Computed values

| Crystal | Symmetry | System | experiment | Functional | Result |
|---|---|---|---|---|---|
| tetragonal GaSb (gallium antimonide) | P4$_{2}$/mnm, tetragonal | - | GaSb (F-43m): formation enthalpy = -41.8 kJ/mol (298 K) | DFT-PBEsol | formation energy 0.0 eV/atom |
| alpha-vanadium pentoxide | Pmmn, orthorhombic | -0.5% biaxial strain in the (001) plane | - | DFT-PBEsol | energy relative to the unstrained cell 0.492 meV/atom; mean in-plane stress, positive in tension -1.232 GPa |
| tetragonal Na$_{2}$GeMoN$_{4}$ | I$\bar{4}$, tetragonal | - | - | DFT-r2SCAN | mean electron effective mass 0.68 m_e |
| triclinic CaSrI$_{2}$Br$_{2}$ | P$\bar{1}$, triclinic | - | - | DFT-HSE06 | theoretical band gap 4.3 eV |
| monoclinic Ga$_{2}$B$_{2}$N$_{2}$SbAs | Cm, monoclinic | - | - | optB88-vdW | theoretical band gap 0.0 eV |
| tetragonal Cd$_{3}$MgTe$_{4}$ | I$\bar{4}$2m, tetragonal | - | - | MS1 | volume 35 Å³/atom |
| rhombohedral Al$_{2}$Zn$_{6}$Mg$_{3}$Li | R3m, rhombohedral | - | - | MACE-MPA-0 (machine-learned potential) | volume 17 Å³/atom |
| tetragonal InSc$_{2}$La | P4/mmm, tetragonal | - | - | PBEsol+SOC | density of states within about 0.2 eV of the Fermi level 0.944 states/eV per atom |
| tetragonal AgTiZr | I4mm, tetragonal | -2% uniaxial strain along [100] | - | DFT-r2SCAN | density of states within about 0.2 eV of the Fermi level 0.683 states/eV per atom; mean Fermi velocity 3.322 10⁵ m/s; energy relative to the unstrained cell 2.774 meV/atom; uniaxial stress, positive in tension -2.293 GPa |
| cubic TaNb$_{3}$ | Fm$\bar{3}$m, cubic | - | - | DFT-r2SCAN | phonon-limited resistivity at 300 K 18 μΩ cm |
| monoclinic In$_{2}$ScYN$_{4}$ | C2/m, monoclinic | - | - | DFT-PBEsol | static dielectric constant 48 |
| orthorhombic HgAu$_{2}$GeS$_{2}$Te$_{2}$ | Fmm2, orthorhombic | - | - | MACE-MPA-0 (machine-learned potential) | volume 28 Å³/atom |